Calculated properties

Crystal  Symmetry  System  Functional  m_loc (solute) [μ_B]  Difference in total spin moment between the defective and perfect supercells, M(defect) − M(perfect) [μ_B]
Co  Fm-3m  vanadium (V, which isn't a vacancy) on Co's site  PBEsol  -0.9  -5.7